Computed values

Crystal	Space group	System	Method	Remark	Calculated band gap [eV]	lab value
AgSe	C2/m	-	optB88-vdW	doubtful: it relaxed to a cell whose proportions differ from the given one's by over 8%	0.0	-
wurtzite zinc monosulfide	P63mc, no. 186	-1% (10-10) biaxial strain	HSE06	-	3.3	unstrained ZnS (2H, P63mc): band gap = 3.91 eV (2 K, gap at Gamma)
Bi2Te3-type indium sesquitelluride	R-3m, no. 166	+4.5% axial strain in the [11-20] direction	M06-SX	-	0.0	unstrained In2Te3 (α, F-43m): band gap = 1.2 eV (0 K)
beryllium cadmium oxide BeCdO2	I-42d, no. 122	-2% axial strain in the [100] direction	DD-PBE0	-	3.2	-
Mg2NbAg3 intermetallic	P4/mmm, no. 123	lattice parameters set to Mg2NbPd3 values	HSE06	-	0.0	-
palladium(II) selenate	C2/c, no. 15	-	DD-RSH-CAM	-	5.6	-
rubidium sodium zinc selenide RbNaZnSe2	I-4m2, no. 119	-	TPSS	-	1.6	-
titanium gallium silicide Ti4GaSi	I422, no. 97	-	HISS	-	0.0	-
TaPd2Zn intermetallic	P4/mmm, no. 123	-	r2SCAN+rVV10	-	0.0	-
Hf6AuSn intermetallic	Pm-3, no. 200	-	PBEsol	-	0.0	-
rhodium aluminum silicide Rh2AlSi2	P-3m1, no. 164	-	HISS	-	0.0	-
W3MoRu2	Cmmm	on the lattice of Nb3MoRu2	LDA	-	0.0	-